Mo(110) (clean surface), tris(dimethylamino)(methyl)silane adsorbed, 1.12 nm² surface unit cell by r²SCAN+rVV10 -> molecular adsorption energy (negative if bound) -1.74 eV
CO2 adsorbed on Pt(111) by r²SCAN+rVV10//rev-vdW-DF2 (remark: the same calculation in rev-vdW-DF2 missed its lab check) -> adsorption energy E$_{ads}$ (negative = bound) -0.26 eV, formation energy (gas-phase references: H$_2$O, CH$_4$, H$_2$) 2.06 eV
amorphous Ga2O3, Ga atom (bonded to 4 O; 3.84 Å from the defect) at an O vacancy (charge 0; the missing O was bonded to 3 Ga; nearest metals Ga at 1.5 Å, Ga at 1.7 Å, Ga at 2.0 Å, Ga at 2.8 Å and Ga at 3.1 Å) by LAK on r²SCAN geometries (remark: such values missed their lab check; a learned potential made the glass) -> nuclear quadrupole coupling constant C_Q of ⁷¹Ga 3.1 MHz
polar orthorhombic (Pca21) ZrO2 with Ni on 9.38% of the cation sites and compensating vacancies on 4.69% of the O sites, stress-free, one quasi-random Zr29Ni3O61 cell, single domain, axis 1 the long one and 3 along the polarization as counted from fluorite by DFT (PBEsol) (remark: not checked against measurements) -> stiffness matrix element C11 268 GPa, stiffness matrix element C22 334 GPa, stiffness matrix element C33 327 GPa, stiffness matrix element C23 115 GPa, stiffness matrix element C13 85 GPa, stiffness matrix element C12 114 GPa